| Compound | Symmetry | Case | Method | Remark | Result |
|---|---|---|---|---|---|
| MoO(HCl)NCl<sub>3</sub>/β-Mo<sub>2</sub>N(001) (mixed Mo/N termination) | - | - | rev-vdW-DF2 | this method missed its lab check; some starts fell apart, so it may be short-lived | formation energy (against Mo(s), HCl(g), NH3(g), H2O(g) and H2(g)) -5.49 eV |
| (100)-oriented orthorhombic HfO<sub>2</sub> on amorphous Al<sub>2</sub>O<sub>3</sub> | - | O atom (bonded to 3 Al at 1.83 to 1.92 Å and 1 Hf at 2.38 Å; 0.8 Å into the amorphous Al2O3 from the interface) in a stack | HSE | one small model of the interface | intrinsic-atomic-orbital (IAO) charge of O (ground state) -0.88 e |
| Si surface vacancy on CrB-structured CaSi(001) with mixed Ca–Si termination | - | ideal bulk termination | r²SCAN | this method missed its lab check on pure metals' adatoms; may not be converged with the cell's size; uses lower magnetic states in which it wasn't relaxed; this ideal face wouldn't be stable in equilibrium | migration barrier (along [100]) 1.68 eV; migration barrier (across [100]) 1.68 eV |
| polar orthorhombic (Pca21) ZrO2 with uncompensated vacancies on 3.12% of the O sites | - | (001) film at 0% biaxial strain, Zr32O62 cell, single domain, axis 1 the long one and 3 along the polarization as counted from fluorite | LDA | not checked against measurements | piezoelectric constant d33,f of a clamped film (along its normal) -6.64 pm/V |
| trigonal Te | P3<sub>1</sub>21, No. 152 | Li interstitial (Li<sub>i</sub>), growth conditions chosen to minimise the dopant's formation energy, Li chemical potential -1.77 eV referenced to the element | r²SCAN+rVV10 with HSE06 band edges + a hydrogenic model with r²SCAN's band mass | an unsure finite-size correction; a lower state may be missing; not checked against measurements | formation energy with Fermi level at valence band top (charge 0) 1.03 eV |
| monoclinic HfO<sub>2</sub> | P2<sub>1</sub>/c, No. 14 | N–Li defect pair (N<sub>O</sub>–Li<sub>i</sub>), lowest-energy configuration for each charge state | r²SCAN | the pair may not be bound; the supercell may bias an open shell's anisotropy; not checked against measurements | slope of the formation energy with tensile biaxial strain in the (001) plane (charge +3, Fermi level at the valence band top) -88 meV/%; slope of the formation energy with tensile strain under uniaxial stress along [100] (charge +3, Fermi level at the valence band top) 23 meV/% |
| O-site N dopant in amorphous InGaZnO (In/Ga/Zn = 2/1/1) | - | mean value over the sites | HSE | a learned potential made the glass; not checked against measurements, and a related check on crystals missed | reaction energy of filling the O vacancy (negative if favourable) (from ½N2, charge 0 when empty and -1 when filled, Fermi level at the conduction band minimum) 0.48 eV; reaction energy of filling the O vacancy (negative if favourable) (from ½N2, charge +2 when empty and -1 when filled, Fermi level at the conduction band minimum) 0.39 eV |
| a-InGaZnO (In:Ga:Zn = 10:1:1) | - | Ga atom (bonded to 5 O; 3.70 Å from the defect) at interstitial H (charge -1; as a hydroxyl; nearest metals In at 2.6 Å, In at 2.7 Å, In at 2.7 Å, In at 2.8 Å and In at 2.9 Å) | r²SCAN | such values missed their lab check; a learned potential made the glass; it may ionize in a larger cell; metals trap two of the electrons, and in HSE06 such forms are almost never as stable as charge +1 | quadrupole coupling C_Q of ⁷¹Ga 15.1 MHz; field-gradient asymmetry η 0.61 |